r2SCAN+SOC run on ZnMgTeSe (space group R3m) (remark: doubtful: it includes the strain energy of another functional's geometry) finished: energy of mixing from MgZnSe2 and MgZnTe2 in the R3m structure = 80.81 meV/atom